crystal; system; theory; remark; Franck–Condon energy E_FC in final charge state -1, from the ground-state geometry of initial charge state -2 [eV]; Huang–Rhys factor S for relaxation in charge state -1 from the geometry of charge state -2; effective phonon energy ħΩ in charge state -1, along the -1/-2 configuration coordinate [meV]; Franck–Condon energy E_FC in final charge state -2, from the ground-state geometry of initial charge state -1 [eV]; Huang–Rhys factor S for relaxation in charge state -2 from the geometry of charge state -1; effective phonon energy ħΩ in charge state -2, along the -1/-2 configuration coordinate [meV]
β-Si3N4; silicon-vacancy pair (Si_N–V_N), on the N site with 3 Si neighbours at a mean 1.74 Å and the N site with 3 Si neighbours at a mean 1.74 Å, net spin 1 μB at charge -1 and 0 μB at charge -2; HSE06; "one charge is never the lowest (negative U); such values missed their lab check"; 0.78; 17; 38; 0.73; 15; 38